{"formula": "TiRhCoZn", "sg": "F-43m", "xc": "SevenNet-0 (machine-learned potential)", "aggregate compressional wave velocity VP [km s⁻¹]": 5.035, "vt (polycrystal) [km s⁻¹]": 1.923, "Debye temperature ΘD from the average sound velocity [K]": 273.3}
{"formula": "CaSc2Te4", "sg": "I422", "xc": "r2SCAN+rVV10", "cell volume per atom [A^3/atom]": 33.8}
{"formula": "monoclinic BaBiO3", "sg": "C2/m", "case": "uniaxial strain ε = +1.5% along [001]", "xc": "PBEsol", "E(ε) − E(0) [meV atom⁻¹]": 1.677, "axial stress under uniaxial loading (tensile positive) [GPa]": 2.275}
{"formula": "antiperovskite Ba3SnO", "sg": "Pm-3m", "case": "+3.6% equibiaxial strain in (110), other strain components zero", "xc": "PBE0-1/3", "E(ε) − E(0) [meV atom⁻¹]": 26.09, "average of the two in-plane principal stresses (tension taken as positive) [GPa]": 3.200}
{"formula": "In4NP2Sb", "sg": "P3m1", "case": "P3m1 site ordering, fraction of unlike pairs = 10%", "xc": "MS-PBEl", "average DOS within approximately ±0.4 eV of the Fermi level [states/eV per atom]": 0.099}
{"formula": "D019 WIr3", "case": "strained +4.5% in shear between [11-20] and [1-100]", "xc": "PBEsol", "average DOS within approximately ±0.2 eV of the Fermi level [states/eV per atom]": 0.539, "E(ε) − E(0) [meV atom⁻¹]": 21.32, "tangential stress [GPa]": 10.47}
{"formula": "In5GaP3Sb3", "sg": "Pmm2", "xc": "SevenNet-l3i5 (machine-learned potential)", "K0 [GPa]": 44}
{"formula": "MnFe3Co3", "sg": "Fmm2", "case": "uniaxial strain ε = +1.2% along [010]", "xc": "PBEsol", "magnetization M [μB/atom]": 1.99}
{"formula": "Cd2Al3", "sg": "P-3m1", "xc": "PET-OMAD-S (machine-learned potential)", "cell volume per atom [A^3/atom]": 20.9}
{"formula": "RuCu2Al3", "sg": "P-3m1", "xc": "BEEF-vdW", "softest optical mode frequency at q = 0 (negative if unstable) [cm-1]": 120.0}
{"formula": "Na6CrS4", "sg": "P6_3mc", "case": "magnetic moments reversed on every other (0001) plane", "xc": "PBEsol", "average DOS within approximately ±0.4 eV of the Fermi level [states/eV per atom]": 0.377, "largest atomic spin magnetic moment [μB]": 3.033, "total energy with respect to the ferromagnetically initialized calculation [meV per Cr atom]": 40.47}
{"formula": "Y3Ga5O12", "sg": "Ia-3d", "lab value": "Debye temperature = 585 K (garnet, from elastic constants)", "xc": "SevenNet-0 (machine-learned potential)", "aggregate compressional wave velocity VP [km s⁻¹]": 6.689, "vt (polycrystal) [km s⁻¹]": 3.626, "Debye temperature ΘD from the average sound velocity [K]": 526.1}
{"formula": "Ba5Hg", "sg": "C2/m", "xc": "AM05", "remark": "doubtful: it includes the strain energy of another functional's geometry", "ΔHf [eV atom⁻¹]": -0.16}
{"formula": "InGaZnO4", "sg": "R3m", "case": "ε_biax = -1.5% in the (11-20) plane", "lab value": "unstrained InGaZnO4 (amorphous): electron mass = 0.34 m_e", "xc": "r2SCAN", "effective mass of electrons [m_e]": 0.23}
{"formula": "ZnMoF6", "sg": "P4/mmm", "case": "P4/mmm order with 67% unlike pairs", "xc": "PET-OMat-S (machine-learned potential)", "E − E(Fm-3m ordering) [meV atom⁻¹]": 38.93}
{"formula": "half-Heusler ErNiSb", "case": "ε_biax = +2% in the (110) plane", "xc": "PBEsol", "ρ [g/cm3]": 9.224, "average nearest-neighbor distance [Å]": 2.701, "d_min(Er–first shell) [Å]": 2.717, "longest Er–neighbour distance in the first coordination sphere [Å]": 2.744, "lattice strain perpendicular to the (110) planes [%]": -1.493}